Calculated properties

Crystal, Symmetry, Case, Theory, Remark, Result
ZrMoSe₃Te, "P3m1, No. 156", +0.5% biaxial strain parallel to (0001), LDA, -, "density of states within about 0.2 eV of the Fermi level 0.401 states/eV per atom; energy relative to the unstrained cell 0.239 meV/atom; mean in-plane stress, positive in tension 0.609 GPa"
Ta₃VN₂, "P3m1, No. 156", -, HSEsol+SOC, -, density of states within about 0.2 eV of the Fermi level 0.360 states/eV per atom
Ba₂In₆BiSb, "Amm2, No. 38", -, rMS-RPBEl, -, density of states within about 0.2 eV of the Fermi level 0.411 states/eV per atom
Ti₂MoNi, "P4/mmm, No. 123", -, PBEsol, -, density of states within about 0.2 eV of the Fermi level 0.915 states/eV per atom; mean Fermi velocity 2.944 10⁵ m/s; shear modulus (Hill average) 49.34 GPa; Young's modulus (Hill average) 135.3 GPa; elastic constant C11 252.0 GPa; elastic constant C12 169.0 GPa
IrPt₂Pd, "P4/mmm, No. 123", -, HSE06, -, density of states within about 0.2 eV of the Fermi level 1.062 states/eV per atom; mean Fermi velocity 3.997 10⁵ m/s; shear modulus (Hill average) 82.35 GPa; Young's modulus (Hill average) 223.8 GPa; elastic constant C11 352.2 GPa; elastic constant C12 204.6 GPa
Hf₂PdCu₂, "I4/mmm, No. 139", -, r2SCAN, -, density of states within about 0.2 eV of the Fermi level 0.863 states/eV per atom; shear modulus (Hill average) 26.57 GPa; Young's modulus (Hill average) 75.30 GPa; elastic constant C11 156.5 GPa; elastic constant C12 142.4 GPa; elastic constant C13 147.9 GPa
Sc₃GaO, "P6₃/mmc, No. 194", -, AM05, -, density of states within about 0.2 eV of the Fermi level 1.036 states/eV per atom; energy relative to the Pm-3m structure 67.12 meV/atom
PtPd₂Au, "P4/mmm, No. 123", at the lattice parameters of PtPd₂Cu, PBEsol+SOC, -, density of states within about 0.2 eV of the Fermi level 1.084 states/eV per atom; mean Fermi velocity 3.491 10⁵ m/s
Hf₂Si₃C₅, "I4̄m2, No. 119", -, r2SCAN, -, density of states within about 0.2 eV of the Fermi level 0.051 states/eV per atom
WMoPt₂, "Pmmm, No. 47", -, optPBE-vdW, -, density of states within about 0.2 eV of the Fermi level 0.838 states/eV per atom; mean Fermi velocity 3.539 10⁵ m/s; shear modulus (Hill average) 139.1 GPa; Young's modulus (Hill average) 357.4 GPa; Poisson's ratio (Hill average) 0.285; longitudinal speed of sound in a polycrystal 5.104 km/s
AlB₃As₄, "R3m, No. 160", at 16 GPa, GFN1-xTB (tight binding), -, density of states within about 0.2 eV of the Fermi level 0.087 states/eV per atom
Ni₃In₂Ge, "P6/mmm, No. 191", -1.6% biaxial strain parallel to (112̄0), optB86b-vdW, -, density of states within about 0.2 eV of the Fermi level 0.553 states/eV per atom
Ti₂Pt₂NiCuAl₂, "P4̄m2, No. 115", "-3% strain along the [001] axis, no transverse cell relaxation", PBEsol, -, "density of states within about 0.2 eV of the Fermi level 0.625 states/eV per atom; energy relative to the unstrained cell 8.214 meV/atom; uniaxial stress, positive in tension -6.497 GPa"
Sr₂ZnAl, "R3m, No. 160", -, r²SCAN+D3(BJ)-ATM+SOC, -, density of states within about 0.2 eV of the Fermi level 0.904 states/eV per atom; mean Fermi velocity 3.528 10⁵ m/s
Sn₅Ge₃Si₂, "R3m, No. 160", -, r²SCAN+rVV10, -, density of states within about 0.2 eV of the Fermi level 0.104 states/eV per atom
Fe4Ga3, I4/mmm, on the lattice of Fe4Al3, r2SCAN, -, density of states within about 0.2 eV of the Fermi level 0.475 states/eV per atom; spin polarisation near the Fermi level -32.15 %; largest spin moment on one atom 2.690 μB
WTi₄, "C2/m, No. 12", at the lattice parameters of WMo₄, HSE06, -, density of states within about 0.2 eV of the Fermi level 0.820 states/eV per atom
RuPt₃, "Pmmm, No. 47", -, r2SCAN, -, density of states within about 0.2 eV of the Fermi level 1.273 states/eV per atom; shear modulus (Hill average) 114.1 GPa; Young's modulus (Hill average) 302.6 GPa; Poisson's ratio (Hill average) 0.326; longitudinal speed of sound in a polycrystal 4.800 km/s; transverse speed of sound in a polycrystal 2.440 km/s
hexagonal YPdAl, -, -, WC, "doubtful: the average over energy may be far from the value at the Fermi level itself, and can even change the other way", density of states within about 0.2 eV of the Fermi level 0.688 states/eV per atom
TiMoSi2, Pmm2, -, r²SCAN+rVV10, -, "density of states within about 0.2 eV of the Fermi level 0.423 states/eV per atom; mean Fermi velocity 5.662 10⁵ m/s; Drude plasma energy (mean over directions) 5.501 eV; resistivity times mean free path, ρλ (mean over directions) 10.95 10⁻¹⁶ Ω m²"
CaLaNiCu, Amm2, -4.5% uniaxial strain along [001], HSE06, -, "density of states within about 0.2 eV of the Fermi level 0.579 states/eV per atom; mean Fermi velocity 4.102 10⁵ m/s; energy relative to the unstrained cell 4.583 meV/atom; uniaxial stress, positive in tension -1.582 GPa"
Rh₂Cu₃, "I4/mmm, No. 139", at 4 GPa, r2SCAN, -, density of states within about 0.2 eV of the Fermi level 0.851 states/eV per atom; spin polarisation near the Fermi level -44.08 %; largest spin moment on one atom 0.741 μB
GeSi5C2, Amm2, at 3 GPa, TPSS, -, density of states within about 0.2 eV of the Fermi level 0.135 states/eV per atom
GeTe₂, "I4/mmm, No. 139", at the lattice parameters of SnTe₂, HSE06, -, density of states within about 0.2 eV of the Fermi level 0.350 states/eV per atom